Computed values

According to HSE, FrI6InLuRb (F-43m) has a calculated VBM–CBM gap of 3.17 eV. At the HSE level, GeSi (P-6m2) shows a calculated VBM–CBM gap of 0.95 eV. Experimentally, Si0.5Ge0.5 (alloy, amorphous) has an optical gap of 1.45 eV (film, hydrogenated a-Si,Ge:H, about 50 at.% Ge, glow discharge, Tauc plot). According to rVV10, Ga4S5Se (Cm) has a calculated VBM–CBM gap of 0.96 eV. According to PBEsol+DMFT, Mo2Si4TaV (Pmm2) has a calculated VBM–CBM gap of 0.00 eV. According to HSE, Ba2Nb2O7 (C2/m) (external pressure of 16 GPa) has a calculated VBM–CBM gap of 4.15 eV. At the GGA-PBEsol level, CaMnRhP2 (I-4m2) (-0.5% uniaxial strain along [100]) shows a calculated VBM–CBM gap of 0.00 eV. According to HISS, PtS2Se2Sn (P-3m1) ((0001) in-plane biaxial strain of -2%) has a calculated VBM–CBM gap of 1.12 eV. According to HSE, MgO4Ru (Pnc2) ((001) in-plane biaxial strain of -0.8%) (remark: doubtful) has a calculated VBM–CBM gap of 0.88 eV. According to HSE, Be2SSe (P-4m2) ((100) in-plane biaxial strain of +1%) has a calculated VBM–CBM gap of 3.38 eV. According to r²SCAN+D3(BJ), BiGeTe3 (R-3) (constrained to the SiBiTe3 lattice) has a calculated VBM–CBM gap of 0.72 eV. According to r²SCAN+D3(BJ)-ATM, Ag4Cl5Na (I4/mmm) has a calculated VBM–CBM gap of 1.72 eV. At the HSE level, Ti2SiGe3 (Amm2) shows a calculated VBM–CBM gap of 0.00 eV. According to r²SCAN0, Hg2Zn3S4Se (R3m) has a calculated VBM–CBM gap of 2.15 eV. According to HSE, Al3Bi4In (Cm) (constrained to the InAl3Sb4 lattice) has a calculated VBM–CBM gap of 0.37 eV. At the HSE level, CsKLi2ZrSe4 (P2) (-3% uniaxial strain along [100]) shows a calculated VBM–CBM gap of 3.34 eV. According to HSE, AlO4Ta (Cmmm) has a calculated VBM–CBM gap of 3.43 eV.